Simulation summary

When gaseous MoF3Cl2 (name: dichlorotrifluoromolybdenum) is calculated with ωB97M-V without VV10//ωB97X-D3(BJ), the electric dipole moment is 0.34 D.

When the yttrium–mercury neutral-atom pair in isolation (most stable electronic state found, plus sign indicates excess positive charge on the Hg side) is calculated with scalar-relativistic r2SCAN, the electric dipole moment at an internuclear distance of 0.8 Å is -6.16 D, the electric dipole moment at an internuclear distance of 0.9 Å is -6.20 D, the electric dipole moment at an internuclear distance of 1 Å is -6.60 D, the electric dipole moment at an internuclear distance of 1.1 Å is -7.12 D, the electric dipole moment at an internuclear distance of 1.2 Å is -1.66 D and the electric dipole moment at an internuclear distance of 1.3 Å is -2.19 D.

When the palladium–osmium neutral-atom pair in isolation (most stable electronic state found, plus sign indicates excess positive charge on the Os side) is calculated with scalar-relativistic r2SCAN, the electric dipole moment at an internuclear distance of 0.4 Å is -1.48 D, the electric dipole moment at an internuclear distance of 0.45 Å is 0.87 D, the electric dipole moment at an internuclear distance of 0.5 Å is -0.23 D, the electric dipole moment at an internuclear distance of 0.6 Å is 0.25 D, the electric dipole moment at an internuclear distance of 0.7 Å is -0.24 D and the electric dipole moment at an internuclear distance of 0.8 Å is 1.08 D.

When gaseous Ge(O)H (name: hydridooxogermanium) is calculated with ωB97M-V without VV10//ωB97X-D3(BJ), the electric dipole moment is 3.48 D.